Calculated properties

CuCo2S4 (Fd-3m), (110) surface, ending in CuCoS2 over S by r²SCAN => work function Φ 5.62 eV